Ru(0001) surface with a 1/4 ML p(2×2) oxygen adlayer in hcp hollow sites, O atom (bonded to Ru, and to 3 Ru of the surface; one of 2 alike) of intact adsorbed RuO4, adsorbed at a surface density of 0.99 × 10¹⁴ per cm² by r²SCAN+rVV10 (remark: partly dissociated, with a bond stretched by over 18%; at best metastable, as a reacted form is lower) => O–Ru bond length 1.98 angstrom, minimum O–Ru bond distance to the substrate 2.08 angstrom, distance from O to the farthest surface Ru atom bonded to it 2.16 angstrom, vertical distance above the highest heavy atom of the adsorbate-free surface 0.3 angstrom